Calculated properties

Task: estimate the LDA result for a Janus MoSSe homobilayer with atomic sequence Se-Mo-S-S-Mo-Se and stacking sequence AbA BcB from bottom to top (under a vertical pressure of 8 GPa, sites lettered from the bottom, anions in capitals) (remark: not checked against measurements).
Answer: spacing of the atomic planes bounding the van der Waals gap 2.419 Å, potential step ΔV (upper minus lower vacuum) -182.6 mV, interlayer shear mode frequency in the rigid-layer approximation 39.9 cm⁻¹, rigid-layer breathing mode frequency 69.1 cm⁻¹, valence band splitting at the K point (top two bands) 200 meV and mean on-site electrostatic potential of the top layer with respect to that of the bottom layer -178.0 mV

Q: What does HISS give for a Ga vacancy in gallium antimonide (net spin 2 μB at charge -1 and 1 μB at charge -2) (remark: the spin is unsure; this method missed its lab check)?
A: The (−1/−2) defect level above the top of the valence band is 0.39 eV and the (−1/−2) defect level below the bottom of the conduction band is 0.69 eV.

Q: What does ωB97M-V/C-PCM//B3LYP-D4 give for the aqueous cleavage of the Si-N bond of Si(NH2)F2-N(SiH3)2 (a cluster model of silicon nitride) by HO2⁻ (keeping its O-O bond) (3 further explicit waters, etchant at 1 mol/L, associative path) (remark: this method missed its lab check; no saddle was found, so a constrained structure stands in for it)?
A: The free energy of the Si–O bond-forming transition state TS1 relative to the isolated reactants at 25 °C is 24.5 kJ mol⁻¹.

Q: What does r2SCAN+rVV10 give for the band of the rock of CH3 bonded to Al (the higher in wavenumber of 2 such; one mode per cell) at the reacting site after the step AlMe2* → AlMe* + Me* (earlier: AlMe3 monomer dissociates at its bond to Me) on uncovered amorphous InGaZnO4 (1.2 nm² cell) (remark: such values missed their lab check in r2SCAN+rVV10; one small patch, and a learned potential made the glass; the product may have lower forms)?
A: The harmonic frequency ω is 713 cm⁻¹.